DFT results

r2SCAN gives rhombohedral NbS2Sc (R-3m) (no spin) a bulk modulus of 134 GPa.
HSE06 predicts that orthorhombic Cs2PbZn (Cmcm) has a calculated band gap of 0.8 eV.
r2SCAN+U gives monoclinic Cu2Mn3O8 (C2/m) a density of 5.33 g/cm³ and an energy above competing phases of 10 meV/atom. Experimentally, it has a density of 5.23 g/cm³ (monoclinic, single crystal, directly measured density, not X-ray).
HSEsol predicts that rhombohedral ordered Cs2SbBr1.5Cl4.5 (R3m) has a volume of 32 Å³ per atom.
r2SCAN+rVV10 gives Tl4CaTe3 (I4/mcm) a net moment of 0.0 μB per atom.
PBEsol with the coupling to phonons gives tetragonal BiNaTl2 (P4/mmm) a Sommerfeld coefficient γ of 12.28 mJ/(mol K²).
PBE gives rhombohedral LaN2Y (R-3m) a calculated least direct gap of 0.34 eV.
PBE gives cubic La3O12V4 (Im-3) a bulk modulus of 178 GPa.
r2SCAN+D3 predicts that cubic Ba2MgO6Te (Fm-3m) has a density of 6.54 g/cm³ and an energy above competing phases of -98 meV/atom.
PBE predicts that orthorhombic AuNa2O2Rb (Pnnm) has a calculated least direct gap of 2.07 eV.
r2SCAN gives tetragonal MnNi2Ta6 (I4/mcm) a volume of 16 Å³ per atom.
r2SCAN gives orthorhombic Cs2Mn3Te4 (Ibam) a largest atomic moment of 4.35 μB, a magnetisation of 0.00 T and a lead of parallel spins over the best other order of -189 meV per magnetic atom.
HSEsol gives triclinic CsIn2NbSe6 (P1) a net moment of 0.0 μB per atom.
r2SCAN predicts that hexagonal Cu3NaS3 (P-6m2) (no spin) has an energy of formation of -0.5 eV per atom.
PBE gives monoclinic Bi2Br3F3 (P21) (no spin) a volume of 28 Å³ per atom.
r2SCAN+D3 gives hexagonal bismuth telluroiodide (P63mc) a net moment of 0.0 μB per atom.
BEEF-vdW gives Th2Ru3Ir3B4 (Imm2) a net moment of 0.0 μB per atom.
r2SCAN gives tetragonal Fe2GeO5 (I41/amd) an energy of formation of -1.6 eV per atom.
HSE06 predicts that K2TiS3 (Amm2) has a calculated least direct gap of 2.31 eV.
r2SCAN predicts that monoclinic Na2O6SnTe (P21/c) has a calculated band gap of 2.1 eV.
r2SCAN+U fit to orders, Monte Carlo predicts that monoclinic F15Re2V3 (C2) (transition: Curie) has a Curie temperature by the fit to orders of 298 K.
r2SCAN predicts that monoclinic Cr5NaSe8 (C2/m) has a calculated band gap of 0.0 eV.
r2SCAN+rVV10 predicts that orthorhombic K2NbS4V (Pmma) has a volume of 20 Å³ per atom.
r2SCAN+rVV10 gives Cs2NaGaP2 (Ibam) a shear modulus of 16 GPa and a Young's modulus of 39 GPa.
r2SCAN+D4 predicts that hexagonal cadmium hydroxybromide (P63mc) has a density of 5.39 g/cm³ and an energy above competing phases of -17 meV/atom.
r2SCAN predicts that γ-tristrontium tungstate has a density of 6.29 g/cm³, an energy above competing phases of -32 meV/atom and a cohesive energy of 6.03 eV/atom.
r2SCAN gives La2Pt3Si (P-1) a net moment of 0.0 μB per atom.
r2SCAN predicts that cubic perovskite BRh3Sc has a density of 8.83 g/cm³, an energy above competing phases of -99 meV/atom and a states at Fermi level of 0.648 per eV per atom.
r2SCAN+U predicts that monoclinic Ba2MnO6Si (C2/c) has an energy of formation of -2.9 eV per atom.
r2SCAN+D4 predicts that orthorhombic AgPaSe3 (Cmc21) has a net moment of 0.0 μB per atom.
r2SCAN+rVV10 gives triclinic FeI4K (P-1) a density of 3.83 g/cm³, an energy above competing phases of 13 meV/atom and a cohesive energy of 2.72 eV/atom.
r2SCAN predicts that tetragonal Cu2SiTe4Zn (P-42c) has a density of 5.71 g/cm³, a cohesive energy of 3.09 eV/atom and a states at Fermi level of 0.043 per eV per atom. Measurements on Cu2SiTe4Zn (tetragonal) find a density of 5.795 g/cm³ (from X-ray cell).